| Crystal | Space group | Case | Theory | Result |
|---|---|---|---|---|
| CsAgAsCl6 | C2 | uniaxial [001] strain of +1% | PBEsol | ΔE vs. the undeformed cell 0.122 meV atom⁻¹; uniaxial stress (+ tensile, − compressive) 0.085 GPa |
| PbCdSe2 | R-3m | uniaxial [0001] strain of -1% | PET-MAD-S 1.6 (machine-learned potential) | ΔE vs. the undeformed cell 0.466 meV atom⁻¹; uniaxial stress (+ tensile, − compressive) -0.572 GPa |
| theta-Al2O3 | - | uniaxial [010] strain of -1.5% | r2SCAN+rVV10 | ΔE vs. the undeformed cell 2.534 meV atom⁻¹; uniaxial stress (+ tensile, − compressive) -5.874 GPa |
| CsRbNa2Ti2O6 | Amm2 | +1.2% uniaxial strain along [100] | r2SCAN | ΔE vs. the undeformed cell 1.388 meV atom⁻¹; uniaxial stress (+ tensile, − compressive) 2.425 GPa |
| HfZrCo2Zn | Imm2 | under uniaxial strain of +2.25% in the [010] direction, other dimensions fixed | MACE-MPA-0 (machine-learned potential) | ΔE vs. the undeformed cell 5.381 meV atom⁻¹; uniaxial stress (+ tensile, − compressive) 4.743 GPa |
| ordered Mg0.5Cd0.5S | R3m | uniaxial [0001] strain of -0.5% | WC | ΔE vs. the undeformed cell 0.123 meV atom⁻¹; uniaxial stress (+ tensile, − compressive) -0.326 GPa |
| ordered Ga0.5Al0.5As0.5Sb0.5 | P3m1 | -2.4% isotropic strain within the (0001) plane | r2SCAN+D4 | ΔE vs. the undeformed cell 14.85 meV atom⁻¹; average in-plane stress (tensile positive) -4.071 GPa |
| Ba2InO3F | P4/nmm | +2% biaxial strain in the (001) plane, other dimensions held | PET-OMAD-S (machine-learned potential) | ΔE vs. the undeformed cell 8.307 meV atom⁻¹; average in-plane stress (tensile positive) 3.675 GPa |
| ordered Mg0.2Cd0.8Te | I-4m2 | -1% isotropic strain within the (001) plane | PET-OMat-S (machine-learned potential) | ΔE vs. the undeformed cell 0.811 meV atom⁻¹; average in-plane stress (tensile positive) -0.363 GPa |
| BaSi2 | P4332 | -2% biaxial strain in the (111) plane | r2SCAN | ΔE vs. the undeformed cell 8.979 meV atom⁻¹; average in-plane stress (tensile positive) -2.927 GPa |
| ordered In0.6Ga0.4As0.8Sb0.2 | R3m | +2% biaxial strain in (0001), no Poisson relaxation | r2SCAN | ΔE vs. the undeformed cell 8.909 meV atom⁻¹; average in-plane stress (tensile positive) 2.478 GPa |
| MgCdZnO3 | P3m1 | -0.5% isotropic strain within the (0001) plane | PBEsol+U | ΔE vs. the undeformed cell 0.671 meV atom⁻¹; average in-plane stress (tensile positive) -0.934 GPa |
| zinc-blende BeSe | F-43m | +1% biaxial strain in the (001) plane, other dimensions held | r2SCAN | ΔE vs. the undeformed cell 1.967 meV atom⁻¹; average in-plane stress (tensile positive) 1.794 GPa |
| Sr4SnTe5 | I4/mmm | uniaxial [001] strain of -0.75% | PBEsol | ΔE vs. the undeformed cell 0.568 meV atom⁻¹; uniaxial stress (+ tensile, − compressive) -0.702 GPa |
| AgBiF4 | I41/amd | +2.4% biaxial strain in the (001) plane | PBEsol | ΔE vs. the undeformed cell 6.080 meV atom⁻¹; average in-plane stress (tensile positive) 2.674 GPa |
| ordered Cd0.4Mg0.6S0.4Te0.6 | R3m | +1% isotropic strain within the (0001) plane | PBEsol | ΔE vs. the undeformed cell 1.336 meV atom⁻¹; average in-plane stress (tensile positive) 0.722 GPa |